First-principles data

crystal & symmetry & functional & mean Bader basin volume (Sc) [Å³] & mean Bader basin volume (Pd) [Å³] & mean Bader basin volume (In) [Å³] \\
\hline
InPd₅Sc₆ & #71 & r2SCAN meta-GGA & 11.2 & 25.9 & 26.0 \\